DFT results

scalar-relativistic r2SCAN predicts that an isolated neutral Be–Y atom pair (lowest electronic state found) has a gap from the lowest to the next electron configuration found with the atoms 1.8 Å apart of 0.01 eV, a gap from the lowest to the next electron configuration found with the atoms 2 Å apart of 0.48 eV, a gap from the lowest to the next electron configuration found with the atoms 2.2 Å apart of 0.56 eV and a gap from the lowest to the next electron configuration found with the atoms 2.4 Å apart of 0.35 eV. r²SCAN gives ruthenium replacing carbon in molybdenum monocarbide (MoC) (space group P-6m2, hexagonal) (remark: not checked against measurements; may not be converged with the cell's size) a defect formation energy of dissolved Ru, carbon chemical potential from diamond, Ru from its bulk of 6.92 eV. transition-state theory on optB88-vdW//r2SCAN+rVV10 gives H2 adsorbed on amorphous WO3 with 4.1 OH per nm² (a model of tungsten's native oxide) (1.46 nm² cell, gas at 10 Pa) (remark: not checked against measurements; one patch of a glass that a learned potential made) a base-10 logarithm of the equilibrium fractional coverage of the intact adsorbate at 250 °C, without reactions of -7.9. RPBE//rev-vdW-DF2 gives the CHC adlayer on the Ni/Si-terminated NiSi(010) surface (b < a < c) (1.16 nm² cell) (remark: not checked against measurements; the surface itself rearranges) an average formation energy per adsorbate at a coverage of 10.4 nm⁻², relative to gas-phase CH₄ and H₂ of 4.27 eV. transition-state theory on r2SCAN+rVV10 predicts that the reaction Si-CH3 + NH3 → Si-NH2 + CH4 of one molecule with one Si-CH3 bond in amorphous organosilicate dielectric (SiCOH) averaging 0.67 methyl groups per silicon atom (simulated as Si₂₇C₁₈O₄₅H₅₄) (at one 1.84 Å bond picked as typical, with the attacked Si bonded to 3 O and 1 C, and the leaving C to 3 H and 1 Si at angles of 109°, 111° and 113° to the bond) (remark: not checked against measurements; the glass is a bond-switching model; may be several orders of magnitude too high; no tunnelling or back reaction) has a common logarithm of the rate constant in s⁻¹ at T = 25 °C, given a molecule neighboring the bond of -29.3 and a common logarithm of the rate per bond in s⁻¹ at sorption equilibrium with 1 bar of gas at 25 °C of -31.6. r2SCAN+rVV10 gives lone Li adatom on a suspended 1H-MoS₂ sheet, one layer thick, strained 2% in biaxial tension, with two nearest S vacancies on opposite surfaces (where it lands) (remark: this method missed its lab check) a vertical distance from the sheet midplane of 2.52 Å. r2SCAN ΔSCF predicts that an Al atom (bonded to 4 O at 1.74 to 1.79 Å; 3.6 Å into the amorphous Al2O3 from the electrode's outer plane) in a stack of amorphous Al2O3 between TaN(001) electrodes with 4.8 more O per nm² (remark: atoms' shifts narrowly missed their lab check; one small model of the interface; the stack has a lower, rebuilt form; the shift's zero is unsure by a few tenths of an eV; the frozen core made Al's shifts 12% off in test molecules) has a core-level shift (CLS) of Al 2p from its mean binding energy in amorphous Al₂O₃ between 3 and 5.5 Å from the metal of -0.53 eV. r²SCAN predicts that O_i near the a-HfO₂/a-InGaZnO₄ interface (0.5 Å into the amorphous HfO2 from interface 1, bonded to 1 O + 1 Zn at charge +2, bonded to 1 Hf + 1 In + 1 Zn at charge -2) (remark: one site in one model; its depth differs with its charge; the same calculation in HSE06 missed its lab check) has an effective correlation energy U (negative for negative-U behavior), charge state 0 of 1.43 eV.